Q: What does r2SCAN+rVV10 give for RhHgCd (space group Pmmm)?
A: The computed Eg is 0.00 eV.

Q: What does r²SCAN give for the (10-12) surface of HfNbMn3Fe (space group P63mc)?
A: The specific surface energy is 2.41 J/m2.

Q: What does r²SCAN give for Si4CN4 (space group P21)?
A: The density is 3.14 g/cc and the cohesive energy is 6.05 eV per atom.

Q: What does PBEsol+DMFT at 600 K give for titanium vanadium nitride (Ti7V6N13) (space group R-3) (double counting: following, bands: pbesol, kelvin: 600)?
A: The magnetic-ion share of the DMFT DOS at the gap edge where that share is smaller (0 if gapless or if a wide band sets the gap) is 0.00 %.

Task: estimate the GGA-PBEsol result for niobium iron carbide (Nb3Fe3C) (space group Fd-3m) (remark: the magnetic order is undecided).
Answer: magnetic moment per atom 0.08 μB per atom

Q: What does r2SCAN+rVV10 give for the intermetallic CoZn2Sn (111) surface (space group P42/mnm) (spin polarisation off)?
A: The work function Φ is 4.19 eV.

Task: estimate the r2SCAN+rVV10 result for NiAl2(P2S6)S2 (space group C2/m).
Answer: E_form -0.68 eV per atom

Task: estimate the r²SCAN result for potassium sodium neptunium oxide (KNaNpO3) (space group P-1).
Answer: density 6.08 g/cc, E_compound − E_competing phases -21 meV/atom and cohesive energy 5.12 eV per atom

Task: estimate the the RPA on the volume (on r2SCAN's orbitals) result for Li3WO4(OH) (space group P-1).
Answer: RPA atomic volume 9.30 Å³ per atom

Task: estimate the r2SCAN+rVV10 result for tin oxide (Sn3O2) (space group Cmme).
Answer: E_form -1.00 eV per atom

Q: What does HSE give for niobium vanadium oxide (Nb2V4O9) (space group P1)?
A: The computed Eg is 1.00 eV.

Q: What does r2SCAN+rVV10 give for bismuth indium telluride (BiIn3Te6) (space group R3m)?
A: The E_form is -0.35 eV per atom.